At the r²SCAN level, NaCaAs (space group Pnma, no. 62) shows a hole effective mass along the b axis of 0.43 m_0, an effective hole mass parallel to a of 1.0 m_0 and a hole effective mass along [001] of 2.2 m_0. At the r²SCAN level, K2RuF5 (space group C2/m) shows a hole effective mass along the b axis of 12 m_0 and an effective hole mass parallel to a of 47 m_0. At the r2SCAN+rVV10 level, C15H20O2 (space group Cc) shows an effective hole mass 6° away from the [101] direction of 6.7 m_0 and a hole effective mass along the b axis of 11 m_0. At the r²SCAN level, Ca2Ag5F12 (space group P-1) shows a mh at 2° to [100] of 3.4 m_0 and an effective hole mass 10° away from the [01−1] direction of 24 m_0.